Simulation summary

Q: What does PBEsol give for Mg3AsP [Cmme]?
A: The transverse speed of sound in a polycrystal is 3.686 km/s and the elastic Debye temperature is 431.7 K.

Q: What does PET-OMAD-S (machine-learned potential) give for AlGaSb2 [No. 8]?
A: The transverse speed of sound in a polycrystal is 2.378 km/s and the elastic Debye temperature is 256.6 K.

Q: What does Stillinger-Weber (force field) give for Hg7SeSTe5 [No. 8]?
A: The transverse speed of sound in a polycrystal is 1.391 km/s and the elastic Debye temperature is 147.4 K.

Task: estimate the MACE-MPA-0 (machine-learned potential) result for GaAl3Pt2 [No. 224].
Answer: transverse speed of sound in a polycrystal 1.892 km/s and elastic Debye temperature 244.5 K

Q: What does PBE give for Al4PAs2Sb [P3m1]?
A: The transverse speed of sound in a polycrystal is 3.228 km/s and the elastic Debye temperature is 368.5 K.

Q: What does PBE give for ZnCdSiS4 [No. 74]?
A: The transverse speed of sound in a polycrystal is 2.512 km/s and the elastic Debye temperature is 310.1 K.

Q: What does PET-OMat-S (machine-learned potential) give for Hf3C2N [No. 71]?
A: The transverse speed of sound in a polycrystal is 3.713 km/s and the elastic Debye temperature is 529.9 K.

Task: estimate the MACE-MPA-0 (machine-learned potential) result for FeSc5HfSb2 [No. 38].
Answer: transverse speed of sound in a polycrystal 2.633 km/s and elastic Debye temperature 312.9 K